Computed values

underdense amorphous InGaZnO4 of density 5.53 g/cm³, In atom (neighbours O at 2.14, 2.14, 2.17, 2.25, 2.28 and 2.47 Å; nearest metal Zn at 3.02 Å; 5.07 Å from the defect) at an O vacancy (charge +1; the missing O was bonded to 1 In and 2 Ga; nearest metals Ga at 1.7 Å, In at 2.2 Å, Ga at 2.5 Å, Zn at 3.0 Å and Ga at 3.5 Å)
functional: HSE06 on r2SCAN geometries
remark: not checked against measurements; a learned potential made the glass; it may ionize in a larger cell; this method's Ga and In couplings were 30 to 70% too small in two measured radicals; the isotropic part lacks core polarization; this form is never the stable one in HSE06
A_iso(¹¹⁵In): 47.8 MHz
principal hyperfine parameter Aii of ¹¹⁵In (smallest in magnitude): 46.5 MHz
¹¹⁵In HFCC (intermediate-magnitude principal component): 46.6 MHz
strongest principal hyperfine coupling to the indium-115 nucleus: 50.3 MHz